Calculations on Cu substituting for As in Ag3AsO4 (space group P-43n) (1 in 4) with PBEsol+DMFT yield a largest lasting moment of a d shell in the paramagnet of 0.554 μB and a largest instantaneous moment of a d shell of 0.930 μB.
With MS1, we obtain for neutral antisite Sc on the Sn sublattice in intermetallic ScRuPtSn (space group I-4m2) (relative to the pure elements, supercell of 32 atoms) (remark: doubtful: it includes the strain energy of another functional's geometry) a formation energy of -0.58 eV.
Calculations on Cs substituting for K in K3NaFeCl6 (space group R-3c) (1 in 12) with hybrid DFT (HSE06) yield a net spin moment of the cell of 16 μB and a largest spin moment on one atom of 3.696 μB.
Calculations on a (110)-oriented slab of intermetallic ZrTiCoPd (around 8 Å in thickness, indices relative to the ordered structure's axes, outermost Co exchanged for Ni) with hybrid DFT (HSE06) yield a density of states within about 0.2 eV of the Fermi level of 0.621 states/eV per atom.
With DFT (r2SCAN), we obtain for Li substituting for Ag in intermetallic BaAg2 (space group Cmmm) (1-in-16 replacement) (remark: doubtful) a density of states within about 0.4 eV of the Fermi level of 0.407 states/eV per atom.
With DFT (r2SCAN), we obtain for a neutral Bi vacancy in barium bismuth phosphide Ba5Bi2P (space group P-1) (supercell of 32 atoms) a mean outward shift of the defect site's first shell of neighbours of 0.041 Å and a largest shift of a host atom of 0.379 Å.
Calculations on ZnCd4Se2S3 (space group C2) with hybrid DFT (HSE06) yield a computed band gap of 1.98 eV.
Calculations on intermetallic Cu7Al3 (100) (space group C2/m) (19.2 Å thin film) with DFT (r2SCAN) yield a computed band gap of 0.00 eV.
With vdW-DF-C09, we obtain for intermetallic Fe8Ir (110) (space group I4/mmm) (12.1 Å thin film) a magnetic moment of 2.40 μB per atom.
Calculations on the (100) facet of yttrium manganese iron germanide YMnFeGe2 (space group I-4m2) (7.8 Å thin film) with r2SCAN+rVV10 yield a magnetic moment of 1.18 μB per atom.
With HSE12, we obtain for Ce substituting for La (site 2 of 2) in NaLa2NbO6 (space group R3) (1 in 6) a computed gap between filled and empty levels of 4.254 eV, a net spin moment of the cell of 1 μB and a largest spin moment on one atom of 0.943 μB.
Calculations on neutral interstitial Cs in CsTe2O6 (space group Fd-3m) (relative to the pure elements, supercell of 36 atoms) with hybrid DFT (HSE06) (remark: doubtful: it includes the strain energy of another functional's geometry) yield a formation energy of 1.19 eV.
Calculations on Cd2Zn2Se3Te (space group R3m) with vdW-DF3-opt2 (remark: doubtful: it includes the strain energy of another functional's geometry) yield a formation energy of -0.53 eV per atom.
With hybrid DFT (HSE06), we obtain for Ti2PdSi2 (space group C2/m) a density of states within about 0.4 eV of the Fermi level of 0.403 states/eV per atom.
Calculations on ZnGa2SiAs4 (space group I-42m) with DFT (LDA) yield an elastic constant C33 of 117.4 GPa, an elastic constant C44 of 60.17 GPa, a Poisson's ratio (Hill average) of 0.246, a longitudinal speed of sound in a polycrystal of 5.193 km/s, a transverse speed of sound in a polycrystal of 3.014 km/s and an elastic Debye temperature of 358.0 K.
With r2SCAN+rVV10, we obtain for a nanosheet of HfSnS2Te2 (space group P2/m) (1 layer thick) (remark: doubtful) a work function of 5.47 eV.